Simulation summary

Task: estimate the r2SCAN+rVV10 result for BiRb₂Se₆ [R3̄].
Answer: cell volume per atom 31.4 Å³ per atom

Task: estimate the HSE06 result for TaBiSrBaO₆ [P2₁].
Answer: formation energy from the elements -2.58 eV per atom